Computed values

Compound; Space group; Functional; Remark; net spin moment [μB per atom]
Al₁₃Mg₃O₂; #164; r²SCAN; -; 0.00
Mn₂GeO₆; #12; HSE06; -; 0.67
Cu₃SeS₂; #164; r²SCAN; -; 0.00
Cu2MgTiO4; P2/m; r²SCAN+U; -; 0.00
Cu₂PbGeS₄; #152; HSE06; -; 0.00
ZnCl2; Pna21; HSE06+D3; -; 0.00
InMgN₂; #122; r²SCAN+rVV10; -; 0.25
Y₂Pb₃Si₃O₁₂; #176; r²SCAN; -; 0.00
SnRhMgSc; #216; GGA-PBEsol; -; 0.00
Ti2IrCuGe2; I-42d; HSE06; -; 0.00
ZrY₃N₄; #65; r²SCAN; -; 0.00
PbPdTi; #216; r²SCAN; -; 0.00
SnRb₅P₃; #14; r²SCAN+rVV10; -; 0.00
Ga8Ge2As8H9Cl8F; P3m1; r²SCAN+rVV10; -; 0.00
CuSb₂; #225; r²SCAN+rVV10; -; 0.00
Zn₃MgO₄; #186; r²SCAN; -; 0.00
ScHf; P4/nmm; r²SCAN+D4; the magnetic order is undecided; 0.00
RhPtTe₃; #186; r²SCAN+D3; -; 0.00
BaS2; Cmce; rev-vdW-DF2; -; 0.00
AuPt₃O₆; #65; r²SCAN; -; 0.08
Bi₃Lu₄Te; #221; r²SCAN+rVV10; -; 0.00
TlInO2; Ima2; r²SCAN; -; 0.00
VAu₃Te₄; #215; r²SCAN+rVV10; -; 0.00
TaHg₄Bi₂O₄F₄; #2; r²SCAN+rVV10; -; 0.00
IrWGe₃; #116; r²SCAN+rVV10; the magnetic order is undecided; 0.12
Ge₂SiN₄; #11; r²SCAN; -; 0.00
Li₂S (dilithium sulfide); #194; HSE06+D3; -; 0.00
Mg4HgCd3; I4/mmm; r²SCAN; -; 0.00
CdMg₂B₂; #166; r²SCAN+rVV10; -; 0.00
BaNb₂O₆ (barium metaniobate); #60; r²SCAN; -; 0.00
Zn₁₂BeK; #226; MS2; -; 0.00
Zr₄ScC₄O; #87; r²SCAN; -; 0.00